{"formula": "Rb2Li2TiTe4", "sg": "P42/mcm, No. 132", "xc": "r2SCAN+rVV10", "total magnetic moment per atom [μB per atom]": 0.00}